With PBEsol, we obtain for ScGa3N4 (Pm-3m) (+1.5% biaxial strain in the (110) plane) a volume of 10.2 Å³/atom.
Calculations on 1T-TiSe2 (P-3m1) (+1% biaxial strain in the (0001) plane) with r2SCAN yield an average DOS within approximately ±0.2 eV of the Fermi level of 0.217 states/eV per atom and a ⟨v_F⟩ of 2.913 10⁵ m/s.
Calculations on CdZnTe2 (Pmn2_1) (+1% biaxial strain in the (001) plane) with HSE06@PBE yield a calculated band-gap energy of 1.59 eV.
With PBEsol, we obtain for VNb2N3 (P-6m2) an E_form of -1.30 eV/atom.